DFT-r2SCAN gives monoclinic Ni6Ga2Al (space group C2/m) a density of states within about 0.2 eV of the Fermi energy of 0.765 states/eV per atom.

DFT-r2SCAN gives orthorhombic Gd3Ni3AlGa2 (space group Amm2) a density of states within about 0.2 eV of the Fermi energy of 0.691 states/eV per atom, a DOS spin polarization near EF of 2.64 % and a max. atomic spin moment ms of 6.887 Bohr magnetons.